Calculations on Ca1 H1 O2 V1 (P4/mmm) with HSE06 yield a formation energy per atom of -2.28 eV atom⁻¹.

Calculations on intermetallic Mn4CoAl5 (P4/mmm) (ε_biax = +0.5% in the (001) plane) with PBEsol yield a power reflection coefficient at 589 nm of 50.58 %, a 589 nm refractive index of 2.441, a k at 589 nm of 2.813, a 193 nm refractive index of 2.299 and a k at 193 nm of 2.545.

With PBEsol, we obtain for cadmium beryllium telluride (Cd3Be5Te8) (R3m) an electron effective mass m* of 0.39 m_e.

With PBEsol, we obtain for Nb2IrAl5 (C2/m) (remark: without LO-TO splitting) a maximum zone-center phonon frequency (no LO-TO splitting) of 381 1/cm.